DFT results

Sc2PdGe (P21/m) was studied in r²SCAN, where its volume equals 19.2 Å³ per atom. Within r²SCAN, thallium lead zirconium sulfide (Tl2PbZrS4) (#15) is found to have a density of 6.68 g/cm³, an energy above competing phases of -8 meV/atom and a cohesive energy of 4.12 eV/atom. AlCdSbS (#31) was studied in HSE06, where its least vertical distance from the electrons' band to the next, near its edge, in HSE06, up to 5 eV equals 0.74 eV. calcium vanadium oxide (CaVO2) (#141) was studied in r²SCAN, where its formation energy equals -2.67 eV per atom. Within r2SCAN+rVV10, with independent particles, Sb4Te3 (#166) (gap: HSE06) is found to have a thickness for an optical density of 3 at 193 nm of 78 nm, a film's refractive index n at 193 nm of 1.18 and a film's extinction coefficient k at 193 nm of 1.43. Within r²SCAN, SrPtIn intermetallic (#62) is found to have a formation energy of -0.89 eV per atom. Within r2SCAN+rVV10, 2H-tungsten diselenide is found to have a net magnetic moment of 0.00 μB per atom. Within Eliashberg theory (on r2SCAN's linear response, with PBEsol's spin-orbit correction), platinum antimonide (Pt7Sb) (#225) is found to have a product of λ and the phonons' mean square energy of 58.9 meV² and a logarithmic mean energy of the phonons that couple in r2SCAN, with any correction for spin-orbit coupling of 7.5 meV.